Simulation summary

We ran PBEsol ΔSCF on HSE06 geometries on a Ga atom (bonded to 3 N at 1.99 to 2.02 Å; 0.0 Å from the defect's centre; 0.6 Å into the GaN from the interface) at a Ga dangling bond (backed by three N) (charge 0; spin moment 1 μB; 0.6 Å into the GaN from the interface) in a stack of SiO2/GaN(1-100) interface (remark: atoms' shifts narrowly missed their lab check; one small model of the interface) and found that its ΔE_B^initial(Ga 2p) vs. the same atom without the defect is 0.23 eV and its screening part of the defect-induced Ga 2p core-level shift (same atom, with vs. without the defect) is -0.11 eV.
We ran r2SCAN ΔSCF on gold at the gallium position in CuAu-I ordered In0.5Ga0.5As (P-4m2, tetragonal) (In and Ga in alternate (001) planes (the real alloy is mostly random), charge 0, atom: Ga with 4 As at 2.43 to 2.49 Å, 4.3 Å from the defect) (remark: such values missed their lab check, which had only other elements; one k-point can split like atoms by about 0.3 eV) and found that its initial-state contribution to the Ga 2p core-level shift relative to the perfect crystal is -0.13 eV.